Computed values

NTi (331) surface in Fm3̄m, No. 225, unreconstructed, vicinal to Ti-ended (111), lowest-energy edge termination in PBEsol at midway chemical potentials, whose least coordinated atom is Ti with 3 neighbours, with 0.67 more N atoms per period than the crystal and its terraces would have | LDA on rescaled PBEsol geometries (remark: not checked against measurements) | electron work function: 4.0 eV; vs lab value: NTi (Fm-3m): work function 4.5 eV
NTi₂ (100) surface in P4₂/mnm, No. 136, anti-rutile-type structure, 19.7 Å slab, with a stepped cut in a cell of 3.02 × 9.87 Å | DFT (r2SCAN) (remark: r2SCAN probably overstates the clean faces' magnetism) | electron work function (the lower of its 2 distinct values): 3.7 eV | electron work function (the higher of its 2 distinct values): 4.0 eV
SiTi (011) surface in Pnma, No. 62, FeB-type structure, axes b < c < a, 17.6 Å slab, relaxed in the 1×1 cell, cut between atomic planes 0.62 Å apart, with Si outermost on both sides | DFT (r2SCAN) (remark: r2SCAN probably overstates the clean faces' magnetism) | electron work function: 4.6 eV
Ir in Fm-3m, (11 9 -1) surface, unreconstructed, vicinal to (110) | RPBE on rescaled PBEsol geometries (remark: not checked against measurements) | electron work function: 4.8 eV
Co in Fm3̄m, No. 225, (5 1̄ 1) face, unreconstructed, vicinal to (100) | r2SCAN+rVV10 on rescaled PBEsol geometries (remark: not checked against measurements) | electron work function: 4.4 eV